GGA-PBEsol predicts that the neutral point defect V(B) in Ru3YB2 (P6/mmm) (36-atom host supercell) has a mean density of states in a window of roughly ±0.4 eV centred on EF of 0.737 states/eV per atom.
PET-OMat-S (machine-learned potential) predicts that the (11-20) surface of CdHgSSe (R3m) (6.4 Å film) has a surface energy γ of 0.24 J/m².
GGA-PBEsol gives the point defect Pt(Cu) (site 3 of 4) in Al3Cu4Ag3 (P3m1) (dopant: Pt, 6.25%) (remark: doubtful: the k-mesh, or the interpolation on it, may be too coarse) a mean density of states in a window of roughly ±0.4 eV centred on EF of 0.247 states/eV per atom.
r2SCAN meta-GGA predicts that Hf3Mo2WC3N3 (P31m) (remark: doubtful: it includes the strain energy of another functional's geometry) has an E_f of -0.74 eV atom⁻¹.
HSE06 hybrid DFT gives Sn substituting for Sb (site 1 of 3) in a sheet of BiSb3Se6 (1 in 6) (remark: doubtful) a WF of 5.44 eV.
RPBE gives Ti4La2NaKO12 (Imm2) (remark: doubtful) a harmonic average of the effective mass of holes over crystal directions of 1.302 m0.
GGA-PBE gives Mo3TaN4 (P-6m2) (remark: doubtful: it includes the strain energy of another functional's geometry) an E_f of -0.60 eV atom⁻¹.
HSEsol gives Cd4Hg4SSeTe6 (Pmm2) a computed Eg of 0.40 eV.